SiO2 on (110)-oriented Si, Si atom (bonded to 3 O at 1.63 to 1.64 Å and 1 Si at 2.55 Å; 1.4 Å from the defect's centre; 4.5 Å into the amorphous SiO2 from the interface) at an O vacancy (charge 0; 5.5 Å into the amorphous SiO2 from the interface) in a stack / HSE06 ΔSCF (remark: atoms' shifts narrowly missed their lab check; one small model of the interface; the frozen core made Si's shifts 12% too large in test molecules) / ΔBE (Si 2p, same atom, with defect minus without): -0.57 eV
diamond cubic Si (space group Fd-3m), C on Si's site next to S on Si's site, charge 0, atom: Si with 1 S at 2.31 Å and 3 Si at 2.33 to 2.37 Å, 2.3 Å from the defect / r2SCAN ΔSCF (remark: such values missed their lab check; one k-point can split like atoms by about 0.3 eV; the frozen core may make Si's shifts 10 to 20% too large) / Si 2p core-level shift (CLS) referenced to the ideal bulk crystal: 0.85 eV / initial-state term of ΔEB(Si 2p) (defective minus perfect crystal): 0.88 eV / final-state term of the Si 2p CLS (referenced to the defect-free bulk): -0.03 eV